compound & system & theory & remark & change in adsorption energy relative to the clean surface (positive = weaker binding) [eV] \\
\hline
NH₂ on EtCp-precovered Rh(111) (1.9 EtCp/nm²) & 1.57 nm² of surface per periodic cell & optB88-vdW//rev-vdW-DF2 & the same calculation in rev-vdW-DF2 missed its lab check on clean surfaces; the clean surface's cell may differ in width & 0.23 \\